{"formula": "AlEt3 adsorbed on Si(100)-(2×1), with one NH2 and one H on each dimer, and every NH2 on the same side of the row", "case": "intact molecule, surface coverage 0.85 nm^-2", "xc": "r2SCAN+rVV10", "remark": "not checked against measurements; counts from the monomer, though the vapour can be largely dimers", "binding energy to the surface (negative if bound) [eV]": -1.49}
{"formula": "RuCp2 adsorbed on GaN(10-10), with one OH on each top Ga and one H on each top N", "case": "coverage 1.01 per nm², intact", "xc": "rev-vdW-DF2//r2SCAN+rVV10", "remark": "not checked against measurements", "binding energy to the surface (negative if bound) [eV]": -0.47}
{"formula": "PtI2* on Pt(111)", "xc": "rev-vdW-DF2", "remark": "this method missed its lab check", "ΔE_ads (negative for stable adsorption) [eV]": -4.43, "formation energy relative to Pt(s), HI(g) and H2(g) [eV]": -2.67}
{"formula": "Ir(MeCp)(cod) adsorbed on Ir(111) precovered with 3.7 N per nm²", "case": "1.61 nm² cell, cod: 1,5-cyclooctadiene", "xc": "optB88-vdW//rev-vdW-DF2", "remark": "the same calculation in rev-vdW-DF2 missed its lab check on clean surfaces", "ΔE_ads (negative for stable adsorption) [eV]": -1.49, "ΔE_ads relative to the clean surface (positive = weaker adsorption) [eV]": -0.13}
{"formula": "atomic I adsorbed on Si-terminated NbSi2(10-12) precovered with 9.1 Cl per nm²", "case": "1.53 nm² cell", "xc": "r2SCAN+rVV10//rev-vdW-DF2", "remark": "the same calculation in rev-vdW-DF2 missed its lab check on clean surfaces; the surface itself rearranges; the layer rearranges into a higher form than its reference, and a lower one may exist; the layer has a lower arrangement that the search missed; the search may have missed a lower arrangement of the layer; may include a further rebuilding of the surface", "ΔE_ads (negative for stable adsorption) [eV]": -1.65, "ΔE_ads relative to the clean surface (positive = weaker adsorption) [eV]": 1.24}
{"formula": "HF on the Si-terminated PtSi(011) surface (axes b < a < c) with a precoverage of 5.7 F per nm²", "case": "periodic surface cell of 1.58 square nanometres", "xc": "RPBE//rev-vdW-DF2", "remark": "the same calculation in rev-vdW-DF2 missed its lab check on clean surfaces; the surface itself rearranges; the layer rearranges into a lower form than its reference", "ΔE_ads (negative for stable adsorption) [eV]": 0.02, "ΔE_ads relative to the clean surface (positive = weaker adsorption) [eV]": 0.06}
{"formula": "RhH(CO)4 on CO/Rh(111) at a precoverage of 7.9 CO/nm²", "case": "periodic surface cell of 1.01 square nanometres", "xc": "r2SCAN+rVV10//rev-vdW-DF2", "remark": "the same calculation in rev-vdW-DF2 missed its lab check on clean surfaces; a bond is so stretched that an adsorbate may be little more than its pieces; a ligand is bound by another atom than usual; a pose with a barely broken bond is lower; an adsorbed state may be short-lived; the slab's lower magnetic state isn't used", "ΔE_ads (negative for stable adsorption) [eV]": -3.31}
{"formula": "HBr adsorbed on zinc-blende ZnS(110), with one H2S for each top Zn, a third of them split into SH and H", "case": "coverage 0.82 per nm², intact", "xc": "ωB97M-V//r2SCAN+rVV10", "remark": "not checked against measurements; at best metastable, as a reacted form is lower in r2SCAN+rVV10", "binding energy to the surface (negative if bound) [eV]": -0.32}
{"formula": "pyridine adsorbed on AlN(10-10), with one OH on each top Al and one H on each top N", "case": "intact molecule, surface coverage 1.08 nm^-2", "xc": "ωB97M-V//r2SCAN+rVV10", "remark": "not checked against measurements; the surface is metastable, as it has a lower form", "binding energy to the surface (negative if bound) [eV]": -0.60}
{"formula": "SiMe4 adsorbed on bare β-Si3N4(0001)", "case": "intact molecule, surface coverage 0.67 nm^-2", "xc": "HSE06-D3//r2SCAN+rVV10", "remark": "not checked against measurements; the surface is metastable, as it has a lower form; at best metastable, as a reacted form is lower in r2SCAN+rVV10", "binding energy to the surface (negative if bound) [eV]": -1.36}
{"formula": "RuH2(PF3)4 on PF3/Ru(0001) at a precoverage of 1.9 PF3/nm²", "case": "periodic surface cell of 1.59 square nanometres", "xc": "rev-vdW-DF2", "remark": "this method missed its lab check on clean surfaces; an adsorbed state may be short-lived; it may split as it lands", "ΔE_ads (negative for stable adsorption) [eV]": -0.88}
{"formula": "AlH(CH3)2 adsorbed on Al-terminated θ-CuAl2(001) precovered with 2.2 Me-amd per nm²", "case": "1.83 nm² cell, Me-amd: N,N'-dimethylacetamidinate", "xc": "RPBE//rev-vdW-DF2", "remark": "the same calculation in rev-vdW-DF2 missed its lab check on clean surfaces; the layer has a lower arrangement that the search missed", "ΔE_ads (negative for stable adsorption) [eV]": -0.81}
{"formula": "Al(MeC(NMe)2)(C2H5)2 adsorbed on Al-terminated NiAl(100)", "case": "Me-amd: N,N'-dimethylacetamidinate", "xc": "rev-vdW-DF2", "remark": "this method missed its lab check; a bond is so stretched that an adsorbate may be little more than its pieces", "ΔE_ads (negative for stable adsorption) [eV]": -3.22, "energy of formation from Al(s), CH4(g), NH3(g) and H2(g) [eV]": 2.91}
{"formula": "Mo(acac)3 adsorbed on Mo(110) precovered with 4.6 CH3 per nm²", "case": "1.75 nm² cell, acac: acetylacetonate", "xc": "optB88-vdW//rev-vdW-DF2", "remark": "the same calculation in rev-vdW-DF2 missed its lab check on clean surfaces", "ΔE_ads (negative for stable adsorption) [eV]": -3.47, "ΔE_ads relative to the clean surface (positive = weaker adsorption) [eV]": 3.04}
{"formula": "CH3I adsorbed on the Si-terminated HfSi(210) surface (b < c < a)", "xc": "rev-vdW-DF2", "remark": "this method missed its lab check", "ΔE_ads (negative for stable adsorption) [eV]": -0.99, "formation energy (gas-phase references: CH4, HI, H2) [eV]": -0.33}
{"formula": "Co(tmeda)Cl2 adsorbed on Si-terminated CoSi2(111) precovered with 6.1 I per nm²", "case": "1.49 nm² cell, tmeda: tetramethylethylenediamine", "xc": "r2SCAN+rVV10//rev-vdW-DF2", "remark": "the same calculation in rev-vdW-DF2 missed its lab check on clean surfaces; an adsorbed state may be short-lived", "ΔE_ads (negative for stable adsorption) [eV]": -0.08}
{"formula": "AlH3(N(CH3)3) adsorbed on Al/Cu-terminated η2-CuAl(001) (axes b < c < a)", "xc": "RPBE//rev-vdW-DF2", "remark": "the same calculation in rev-vdW-DF2 missed its lab check", "ΔE_ads (negative for stable adsorption) [eV]": -1.30, "energy of formation from Al(s), CH4(g), NH3(g) and H2(g) [eV]": 2.07}
{"formula": "O3 adsorbed on the bare (111) facet of Au", "case": "intact molecule, surface coverage 0.86 nm^-2", "xc": "vdW-DF2", "remark": "the same calculation in r2SCAN+rVV10 missed its lab check; the real surface's reconstruction is left out", "binding energy to the surface (negative if bound) [eV]": -1.28}
{"formula": "TaF5 adsorbed on the Al-terminated (110) face of Al3Ta after preadsorption of 3.6 CH3CH(CH2)CH3 species per nm²", "case": "periodic surface cell of 1.4 square nanometres", "xc": "rev-vdW-DF2", "remark": "this method missed its lab check on clean surfaces; the layer rearranges into a higher form than its reference, and a lower one may exist; an adsorbed state may be short-lived", "ΔE_ads (negative for stable adsorption) [eV]": -1.17, "ΔE_ads relative to the clean surface (positive = weaker adsorption) [eV]": 1.04}
{"formula": "SiH2I2 adsorbate on RuSi(110) in the CsCl structure, terminated by both Ru and Si, carrying 14.4 preadsorbed Si per nm²", "case": "periodic surface cell of 0.97 square nanometres", "xc": "rev-vdW-DF2", "remark": "this method missed its lab check on clean surfaces", "ΔE_ads (negative for stable adsorption) [eV]": -0.55}
{"formula": "TaBr5 adsorbed on the Si-terminated TaSi2(10-12) surface pre-covered by 6.5 Br nm⁻²", "case": "periodic surface cell of 1.53 square nanometres", "xc": "optB88-vdW//rev-vdW-DF2", "remark": "the same calculation in rev-vdW-DF2 missed its lab check on clean surfaces", "ΔE_ads (negative for stable adsorption) [eV]": -0.68}
{"formula": "AlEt3 adsorbed on bare wurtzite ZnO(10-10)", "case": "intact molecule, surface coverage 0.75 nm^-2", "xc": "RPBE-D3//r2SCAN+rVV10", "remark": "not checked against measurements; counts from the monomer, though the vapour can be largely dimers", "binding energy to the surface (negative if bound) [eV]": -2.71}
{"formula": "H2O2 on chlorinated monoclinic HfO2(-111) with 2.3 terminal and 6.9 bridging Cl per nm²", "case": "intact molecule, surface coverage 0.76 nm^-2", "xc": "HSE06-D3//r2SCAN+rVV10", "remark": "not checked against measurements", "binding energy to the surface (negative if bound) [eV]": -0.37}
{"formula": "clean monoclinic ZrO2(-111) substrate after SiH3Cl adsorption", "case": "intact molecule, surface coverage 0.75 nm^-2", "xc": "RPBE-D3//r2SCAN+rVV10", "remark": "not checked against measurements; at best metastable, as a reacted form is lower in r2SCAN+rVV10", "binding energy to the surface (negative if bound) [eV]": -0.65}
{"formula": "Ni(EtCp)2 adsorbed on Ni/Si-terminated NiSi(111) precovered with 1.3 (EtCp) per nm²", "case": "1.54 nm² cell", "xc": "optB88-vdW//rev-vdW-DF2", "remark": "the same calculation in rev-vdW-DF2 missed its lab check on clean surfaces", "ΔE_ads (negative for stable adsorption) [eV]": -2.28, "ΔE_ads relative to the clean surface (positive = weaker adsorption) [eV]": -0.07}
{"formula": "SiF3CH3 adsorbed on Si-terminated ZrSi2(021) (axes c < a < b)", "xc": "rev-vdW-DF2", "remark": "this method missed its lab check", "ΔE_ads (negative for stable adsorption) [eV]": -0.28, "formation energy relative to CH4(g), SiH4(g), HF(g) and H2(g) [eV]": -4.15}
{"formula": "TiCl4 adsorbed on Al-terminated γ-TiAl(110) precovered with 17.5 Al per nm²", "case": "periodic surface cell of 1.37 square nanometres", "xc": "r2SCAN+rVV10//rev-vdW-DF2", "remark": "the same calculation in rev-vdW-DF2 missed its lab check on clean surfaces; the slab's lower magnetic state isn't used", "ΔE_ads (negative for stable adsorption) [eV]": -0.85, "ΔE_ads relative to the clean surface (positive = weaker adsorption) [eV]": 1.78}
{"formula": "atomic Cl adsorbed on Si-terminated C54-TiSi2(111) precovered with 5.9 I per nm²", "case": "periodic surface cell of 1.36 square nanometres", "xc": "r2SCAN+rVV10//rev-vdW-DF2", "remark": "the same calculation in rev-vdW-DF2 missed its lab check on clean surfaces; the surface itself rearranges; the layer has a lower arrangement that the search missed", "ΔE_ads (negative for stable adsorption) [eV]": -3.24, "ΔE_ads relative to the clean surface (positive = weaker adsorption) [eV]": 0.08}
{"formula": "Co(CH2CHCH2)(CO)3* on Co/Si-terminated CoSi(100) precovered with 2.6 CH2CHCH2/nm²", "case": "periodic surface cell of 1.56 square nanometres", "xc": "RPBE//rev-vdW-DF2", "remark": "the same calculation in rev-vdW-DF2 missed its lab check on clean surfaces", "ΔE_ads (negative for stable adsorption) [eV]": 1.28}
{"formula": "Al(CH3)3 adsorbed on Al/Sc-terminated Al3Sc(111) precovered with 4.3 N(CH3)2 per nm²", "case": "1.16 nm² cell", "xc": "rev-vdW-DF2", "remark": "this method missed its lab check on clean surfaces; the surface itself rearranges", "ΔE_ads (negative for stable adsorption) [eV]": -0.87}
{"formula": "O3 adsorbate on a clean amorphous Al2O3 substrate", "case": "intact molecule, surface coverage 0.90 nm^-2", "xc": "r2SCAN+rVV10", "remark": "not checked against measurements; one small patch, and a learned potential made the glass", "binding energy to the surface (negative if bound) [eV]": -1.20}
{"formula": "GaMe3 adsorbed on fluorinated MgO(111), with 13.1 bridging F per nm²", "case": "coverage 1.09 per nm², intact", "xc": "ωB97M-V//r2SCAN+rVV10", "remark": "not checked against measurements", "binding energy to the surface (negative if bound) [eV]": -0.43}